Calculated properties

According to r2SCAN+rVV10, the 237Np Mössbauer effect in TaNpRb2S6 (R-3m) has a δ(Np) relative to NpAl2 of -22 mm/s.
At the r2SCAN meta-GGA level, YGe2 (Cmmm) shows a DOS at EF of 0.28 per eV per atom.
At the r2SCAN+rVV10 level, CeCl2F2 (Cmmm) shows a Ce–F nearest-neighbor distance of 2.27 Å and a Ce–Cl nearest-neighbor distance of 2.77 Å.
At the r2SCAN+SOC level, MnCoCs2S4 (Fddd) shows a MAE per unit volume of 0.011 MJ/m³ and a magnetocrystalline energy of 0.0075 meV per magnetic atom.